First-principles data

* WMoS3Te (Pm): r²SCAN+rVV10 direction-averaged hole mass m$_h$ (harmonic mean) 1.016 m0
* MoSc$_2$O$_6$(001) (P4$_2$/mnm), 18.5 Å thick film: DFT (PBEsol) electron affinity 2.70 eV
* Zn$_2$Cu$_3$Mg(10$\bar{1}$0) (P6$_3$/mmc), 7.2 Å thick film: DFT (PBEsol) surface energy 1.59 J m-2
* WVO4 (Pbcn), (010) surface, 5.5 Å film: r2SCAN meta-GGA (remark: not the ground state) IP 5.21 eV
* In$_3$Pd$_4$Hf (I4/mmm): DFT-LDA DOS within ~0.2 eV of E$_F$ 0.265 states/eV per atom
* epsilon-VPO5 (Cc), Ge substituting for P, 1 in 4: BLYP+U M$_{tot}$ per cell 0.998 μ_B, maximum site-projected spin moment 0.236 μ_B
* Sn$_2$Si$_5$(001) (C2/m), 9.2-Å-thick slab passivated with hydrogen: HSE06 hybrid DFT theoretical band gap 1.16 eV
* Cu$_2$Ti (P6/mmm), magnesium incorporated on the titanium sublattice, substitution level 1/9: vdW-DF3-opt1 DOS within ~0.4 eV of E$_F$ 0.666 states/eV per atom
* SnGaBa$_2$P (P$\bar{1}$), neutral hydrogen interstitial defect, 30-atom cell, chemical potentials of the pure elements: SG4 (remark: doubtful: it includes the strain energy of another functional's geometry) formation energy E$_f$ 0.21 eV
* Zn2VO4 (Imma), Au substituting for Zn (4-fold site), 1 in 8: HSE06 hybrid DFT theoretical largest energy gap near the Fermi level 1.257 eV, theoretical energy separation between the highest filled and lowest empty states 0.753 eV, M$_{tot}$ per cell 3 μ_B, maximum site-projected spin moment 0.835 μ_B
* CrWNb$_2$C$_2$(110) (P4mm), 6.7 Å thick film: HISS WF 4.45 eV
* Mo$_2$Ta$_5$ (R$\bar{3}$m): EAM (force field) Voigt–Reuss–Hill shear modulus 79.66 GPa, VRH Young's modulus 211.8 GPa, single-crystal elastic constant C11 322.0 GPa, single-crystal elastic constant C12 156.7 GPa, single-crystal elastic constant C13 142.1 GPa, single-crystal elastic constant C33 333.2 GPa
* CuRhMg$_2$Ba$_4$ (P$\bar{6}$m2), neutral copper vacancy, supercell size: 32 atoms: vdW-DF2 DOS within ~0.4 eV of E$_F$ 0.917 states/eV per atom
* HfGeO$_4$(010) (P2$_1$2$_1$2), 10.0 Å thick film: DFT (PBEsol) surface energy 1.30 J m-2
* GaInCdO$_4$ (Cm), copper incorporated on the cadmium sublattice, substitution level 1/4: DFT (PBEsol) M$_{tot}$ per cell 1.062 μ_B, maximum site-projected spin moment 0.622 μ_B
* CoRu$_2$(0001) (P$\bar{3}$m1), 18.9 Å thick film: HISS (remark: doubtful) WF 4.49 eV